Computed values

With DFT (PBEsol), we obtain for the Cs2RbMnO4(100) surface [Imm2, orthorhombic] (film 15.7 angstroms in thickness) a largest local magnetic moment (spin contribution) of 1.447 μ_B.
Calculations on FeF3 [I4_1/amd, tetragonal] with mBEEF yield a largest local magnetic moment (spin contribution) of 4.264 μ_B. Experiment gives FeF3 (pyrochlore, Fd-3m) an ordered moment of 3.32 μB (for Fe, neutron diffraction).
Calculations on VTeI [P2_1/m, monoclinic] with MVS yield a largest local magnetic moment (spin contribution) of 2.089 μ_B.
With r2SCAN meta-GGA, we obtain for a two-dimensional crystal of PuCl3 a largest local magnetic moment (spin contribution) of 4.708 μ_B.
Calculations on the (010) surface of Ba3IrO6 [C2/m] (6.0 Å film) with HISS (remark: not the ground state) yield a largest local magnetic moment (spin contribution) of 1.406 μ_B.
With r2SCAN meta-GGA, we obtain for the AgMnO2(010) surface [C2/m, monoclinic] (film 8.6 angstroms in thickness) (remark: not the ground state) a largest local magnetic moment (spin contribution) of 3.528 μ_B.
With HSEsol, we obtain for the NaCl-type NdP(001) surface (film 5.8 angstroms in thickness) a largest local magnetic moment (spin contribution) of 2.865 μ_B.
With AM05, we obtain for the (11-20) surface of NaTl2CrCl6 [P-3m1] (13.8 Å film) a largest local magnetic moment (spin contribution) of 2.959 μ_B.
With HSE06 hybrid DFT, we obtain for the (100) surface of Mg2V3O8 [C2/m] (9.8 Å film) (remark: doubtful: the cell isn't fully relaxed) a largest local magnetic moment (spin contribution) of 0.830 μ_B.
With SCAN+rVV10, we obtain for TbAgTe2 [P-42_1m, tetragonal] (remark: not the ground state) a largest local magnetic moment (spin contribution) of 5.830 μ_B.
Calculations on Li2CoCrO4 [P2/m] with rMS-RPBEl yield a largest local magnetic moment (spin contribution) of 2.748 μ_B.
Calculations on a v_V^{0} center in Ba2VN3 [Cmcm, orthorhombic] (simulation box of 36 atoms) with r2SCAN meta-GGA (remark: doubtful) yield a largest local magnetic moment (spin contribution) of 0.958 μ_B.